Compound & Symmetry & Case & Theory & Remark & Result \\
\hline
GaSe homobilayer, both layers in the same orientation, stacked AbbA AbbA & - & vertical pressure P$_{z}$ = 1 GPa, site labels in bottom-up order, uppercase anions & rev-vdW-DF2 & not checked against measurements; sensitive to the choice of valence shells & enthalpy (energy) relative to the AbbA BccB stacking 117.31 meV per unit cell; perpendicular distance between facing atomic planes of neighbouring layers 3.665 angstrom \\
N substituting for O near the SiO$_{2}$/GaN interfaces on both polar faces & - & 0.7 Å into amorphous SiO$_{2}$ from interface 1 (Ga face, (0001), of GaN), site bonded to 2 Ga + 1 Si & hybrid DFT (HSE06) & one site in one model & net magnetic moment (spin only) in charge state 0 1 Bohr magnetons; shortest bond length of the N atom, to Si, charge state 0 1.770 angstrom; atomic charge of N in the intrinsic atomic orbital basis, charge state 0 -0.66 e; Hirshfeld spin moment of the N atom carrying the most spin, charge state 0 0.72 Bohr magnetons \\
α-cristobalite SiO$_{2}$(101) at a single-silanol coverage of 4.9 groups/nm² & - & etch step (*NH)Si(CH3)3 + HF(g) → *NH2 + SiF(CH3)3(g) (HF breaking the last Si-N back bond), lateral cell size: 1.63 nm² & transition-state theory on HSE06-D3(BJ)//r²SCAN+rVV10 with a ωB97M-V cluster correction & r2SCAN+rVV10 missed its lab check on barriers; a higher saddle may lie on the way; the saddle covers only a later part of the step & log10 of the reaction rate per free site in s⁻¹ from the gas phase at 1 Torr and 250 °C 2.5; log10 of the reaction rate per free site in s⁻¹ from the gas phase at 1 Torr and 600 °C 2.1; log₁₀ of the surface reaction rate constant k (s⁻¹) from the adsorbed state at 25 °C 3.4; log₁₀ of the surface reaction rate constant k (s⁻¹) from the adsorbed state at 250 °C 7.3; log₁₀ of the surface reaction rate constant k (s⁻¹) from the adsorbed state at 600 °C 9.5 \\
interstitial O at the MoSi$_{2}$(110)/TaN(0001) coincidence interface (tetragonal MoSi$_{2}$, N-terminated WC-type TaN) & - & interfacial solute density of one atom per 0.71 nm², 4:9 surface cells in coincidence at 0.1°, TaN side strained by 2.8% and 2.5% & DFT (r2SCAN) & this method missed its lab check; an idealized interface, with no sites tried inside the TaN; the fracture surfaces are metastable; the host has moments that may be an artifact & Rice-Wang embrittlement energy per solute atom, signed negative for embrittlers and positive for cohesion enhancers, solute ending up on the MoSi$_{2}$ fracture surface -0.84 eV; W$_{sep}$(segregated) − W$_{sep}$(clean) per unit area, solute on the MoSi$_{2}$ fracture surface -0.19 J m⁻² \\
rock-salt zirconium nitride & Fm-3m, #225 & vacancy-assisted diffusion of substitutional Pd on Zr sites, path: the lowest for long-range travel & RPBE & a rival form or path lies close; not checked against measurements & lowest principal value of the migration dipole tensor, P$_{saddle}$ − ⟨P$_{ground}$⟩ with the ground state averaged over its orientations (positive when it dilates the lattice) -2.6 eV; intermediate principal component of the activation elastic dipole, saddle point minus orientation-averaged ground state (positive if it expands the crystal) 5.9 eV; maximum eigenvalue of the elastic dipole difference P$_{saddle}$ − ⟨P$_{gs}$⟩, with ⟨ ⟩ the average over orientations (positive = expansive) 16.3 eV \\
perovskite-phase BaTiO$_{3}$ with 1 lanthanum and 1 lithium co-substituted for barium in every 8 formula units & - & zero-stress geometry in P4mm, lowest-energy atomic arrangement found, axes chosen so that a$_{pc}$ ≤ b$_{pc}$ ≤ c$_{pc}$ & DFT (PBEsol) & not checked against measurements; includes local shifts around the defects & average polar shift of Ti in the a direction 0.000 angstrom; average polar displacement of Ti along b 0.000 angstrom; average polar displacement of Ti along c 0.177 angstrom \\
In-Zn-O in the amorphous phase (In:Zn at. ratio 2:1) & - & In atom (bonded to 5 O; 3.28 Å from the defect) at interstitial H (charge -1; as H on metal; nearest metals Zn at 1.9 Å, In at 2.0 Å, Zn at 2.1 Å, Zn at 2.8 Å and In at 3.3 Å) & LAK on r²SCAN geometries & such values missed their lab check, which had only other elements; a learned potential made the glass; usually not the lowest form at this charge & ¹¹⁵In quadrupolar coupling constant C_Q -125 MHz \\
polar orthorhombic (Pca21) ZrO2 with La on 6.25% of the cation sites and compensating vacancies on 1.56% of the O sites & - & (001) film at +1% biaxial strain, one quasi-random Zr30La2O63 cell, lowest unconstrained path found for polarization reversal in 32 formula units & DFT-LDA & not checked against measurements & transition-state energy for polarization switching, relative to the initial polar state 23.3 meV per formula unit \\